DFT results

dissociation of adsorbed Ta(CH₃)Cl into Ta(CH₃)* and Cl* on Al-terminated Al₃Ta(110) | harmonic transition-state theory on optB88-vdW//rev-vdW-DF2 (remark: the same calculation in rev-vdW-DF2 missed its lab check on barriers) | log10 of the forward rate constant in s⁻¹ (200 °C) 4.4 | log10 of the forward rate constant in s⁻¹ (300 °C) 5.8 | log10 of the forward rate constant in s⁻¹ (400 °C) 6.8 | log10 of the backward rate constant in s⁻¹ (300 °C, per site at unit coverages) 11.5
BH₂F(a) → BHF(a) + H(a) on the Ru(0001) facet | harmonic transition-state theory on optB88-vdW//rev-vdW-DF2 (remark: the same calculation in rev-vdW-DF2 missed its lab check on barriers; a bond is so stretched that an adsorbate may be little more than its pieces; a reactant or product has no intact minimum) | log10 of the forward rate constant in s⁻¹ (200 °C) 12.3 | log10 of the forward rate constant in s⁻¹ (300 °C) 12.5 | log10 of the forward rate constant in s⁻¹ (400 °C) 12.6
unimolecular decomposition TiH₂F⁻ → F⁻ + TiH₂ in vacuum | ωB97M-V//ωB97X-D3(BJ) (remark: not checked against measurements) | dissociation energy at 0 K 4.09 eV
beta-silicon nitride, Si-site C neighboring H in an interstitial position, most stable configuration of each charge state | HSE06 (remark: not checked against measurements) | change in formation energy at a hydrostatic volume change of -1.5% (charge +1, Fermi level at the valence band top) -77 meV | change in formation energy at a hydrostatic volume change of +1.5% (charge +1, Fermi level at the valence band top) 66 meV | change in formation energy at -2% biaxial strain in the (001) plane (charge +1, Fermi level at the valence band top) 100 meV | change in formation energy at +2% biaxial strain in the (001) plane (charge +1, Fermi level at the valence band top) -211 meV | change in formation energy at -1% strain under uniaxial stress along [100] in the most favourable orientation (charge +1, Fermi level at the valence band top) -75 meV | change in formation energy at +1% strain under uniaxial stress along [100] in the most favourable orientation (charge +1, Fermi level at the valence band top) -78 meV
amorphous In-Zn oxide (In:Zn = 1:1), O atom (bonded to 3 In and 1 Zn; 3.57 Å from the defect) at interstitial H (charge -1; as a hydroxyl; nearest metals In at 2.7 Å, In at 2.7 Å, In at 2.9 Å, In at 3.1 Å and Zn at 3.1 Å) | r2SCAN (remark: such values missed their lab check; a learned potential made the glass; it may ionize in a larger cell; metals trap two of the electrons, and in HSE06 such forms are almost never as stable as charge +1; includes a lasting rearrangement of the glass) | quadrupole coupling C_Q of ¹⁷O 2.00 MHz | field-gradient asymmetry η 0.13
low-density amorphous InGaZnO₄ (5.53 g/cm³), O atom (bonded to 2 In and 1 Ga; 2.47 Å from the defect) at interstitial H (charge -1; as a hydroxyl; nearest metals Zn at 2.5 Å, Zn at 2.5 Å, In at 2.6 Å, Ga at 2.7 Å and Ga at 2.9 Å) | r2SCAN (remark: such values missed their lab check; a learned potential made the glass; metals trap two of the electrons, and in HSE06 such forms are almost never as stable as charge +1) | quadrupole coupling C_Q of ¹⁷O 5.12 MHz | field-gradient asymmetry η 0.48
Si-N bond breaking by HF(aq) plus H₃O⁺(aq) in SiCN modeled as a Si(CH₃)(OH)₂-NHSiH₃ cluster, 3 more waters included explicitly, 1 mol dm⁻³ etchant with its components already associated, proceeds associatively | LC-ωPBE-D3(BJ)/SMD//B3LYP-D4 (remark: this method missed its lab check; the change with temperature is unreliable; ωB97M-V's Si-N barriers are far below those from measured etch rates) | log10 of the Eyring rate per bond in s⁻¹ (80 °C, 1 mol/L of preassociated etchant) 7.8
model 3 of the SiO₂/Si(001) interface, Si dangling bond (backed by three Si, a centre of the Pb family) with added OH near the interface, 0.9 Å from interface 1 on the Si side | HSE06 (remark: one site in one model; shallow levels aren't counted; a lower structure may be missing; includes a wider rearrangement of the stack) | stable charge across the gap of Si 0.00 e
β-gallium oxide, gallium–oxygen divacancy, most stable configuration of each charge state | HSE06 (remark: not checked against measurements) | change in formation energy at a hydrostatic volume change of -1.5% (charge -1, Fermi level at the valence band top) -29 meV | change in formation energy at a hydrostatic volume change of +1.5% (charge -1, Fermi level at the valence band top) 6 meV | change in formation energy at -2% biaxial strain in the (001) plane (charge -1, Fermi level at the valence band top) -366 meV | change in formation energy at +2% biaxial strain in the (001) plane (charge -1, Fermi level at the valence band top) 114 meV | change in formation energy at -1% strain under uniaxial stress along [100] (charge -1, Fermi level at the valence band top) 31 meV | change in formation energy at +1% strain under uniaxial stress along [100] (charge -1, Fermi level at the valence band top) -41 meV
AlMeCl2 adsorbed on bare α-Al2O3(0001), 0.73 intact molecules per nm² | r2SCAN+rVV10 (remark: not checked against measurements; counts from the monomer, though the vapour can be largely dimers) | adsorption energy (negative if bound) -5.03 eV
Cu(100) with O at the transition state for inward diffusion, 1.7 × 10¹⁴ O atoms/cm², between the preferred adsorption site and the preferred site up to 2.15 Å below the surface | rev-vdW-DF2 | largest displacement of a host atom 0.68 Å | strain energy of the host lattice 0.97 eV
SiI₄* → SiI₃* + I* on Si-terminated tetragonal MoSi₂(112) with 7.3 preadsorbed Si atoms/nm², simulation cell of 1.24 nm² in the surface plane | harmonic transition-state theory on RPBE//rev-vdW-DF2 (remark: the surface itself rearranges; the layer rearranges into a lower form than its reference; the search may have missed a lower arrangement of the layer) | log10 of the backward rate constant in s⁻¹ (300 °C, per site at unit coverages) -2.5